Computed values

## 4H-SiC (P63mc), B on C's site next to S on C's site, 4H polytype, charge 0, spin 1/2, on the hexagonal site of C and the quasi-cubic site of C, about C1 symmetry, nucleus: S with 4 Si at 2.16 to 2.28 Å, part of the defect, 2.28 Å from the atom with the most spin
HSE06 results
remark: probably depends on the cell's size; the isotropic part lacks core polarization
³³S HFC tensor principal component (smallest in magnitude): 49.5 MHz
intermediate-magnitude principal value of the ³³S hyperfine tensor: 50.6 MHz
largest-magnitude principal value of the ³³S hyperfine tensor: 55.0 MHz

## Al1 N1, S-Sc pair (S_{N}–Sc_{Al}), charge 0, spin 1/2, about Cs symmetry, nucleus: S with 3 Al at 2.19 Å and 1 Sc at 2.39 Å, part of the defect, 2.39 Å from the atom with the most spin
HSE06 results
remark: the isotropic part lacks core polarization
³³S HFC tensor principal component (smallest in magnitude): -11.4 MHz
intermediate-magnitude principal value of the ³³S hyperfine tensor: -11.6 MHz
largest-magnitude principal value of the ³³S hyperfine tensor: -12.9 MHz